Ta<sub>4</sub>WC<sub>5</sub>, (100) surface slab, about 14 Å thick ({211} on the underlying cubic axes), with Hf for the outermost Ta by HISS -> computed band gap 0.00 eV
ullmannite-type IrSbSe (space group P213) by revM11 -> computed band gap 6.79 eV
(100)-oriented YZnRhGe<sub>2</sub> surface (space group I-4m2, No. 119), 4.0 Å film by PBEsol -> computed band gap 0.00 eV
(010)-oriented Ag<sub>2</sub>CdSiSSe<sub>3</sub> surface (space group Cm, No. 8), 4.1 Å film by HISS -> computed band gap 3.22 eV
(100)-oriented GaAlBAs<sub>3</sub> surface (space group Imm2, No. 44), 11.3 Å film by HSE03 -> computed band gap 0.40 eV
TaMn<sub>2</sub>S<sub>6</sub> (space group C2/m, No. 12), freestanding sheet, 1 layer by PBEsol+SOC -> computed band gap 0.00 eV
SrInClBr2 (space group P21/m), (010) surface, 7.1 Å film by HSE06 -> computed band gap 4.19 eV
(010)-oriented ordered In<sub>0.4</sub>Ga<sub>0.6</sub>P<sub>0.4</sub>Sb<sub>0.6</sub> surface (space group Cm, No. 8), 8.5 Å film by HISS+SOC -> computed band gap 1.67 eV
(010)-oriented Hf<sub>2</sub>CuGe surface (space group P2<sub>1</sub>/m, No. 11), 11.2 Å film by r2SCAN -> computed band gap 0.00 eV
Co<sub>2</sub>Pd<sub>3</sub>Ni<sub>4</sub> (space group C2/m, No. 12) by HSE12 -> computed band gap 0.00 eV
MgSnAt<sub>4</sub> (space group C2/m, No. 12), freestanding sheet, 2 layers by HISS+SOC -> computed band gap 1.77 eV
silver manganese bromide AgMnBr3 (space group C2/m, monoclinic), (110)-oriented surface, d_slab = 11.5 Å by HSE06 -> computed band gap 3.80 eV